First-principles data

When Ba2YPaO6 (Fm-3m) is calculated with r2SCAN, of the electrons alone, at long wavelengths, the refractive index is 2.010 and the birefringence is 0.000.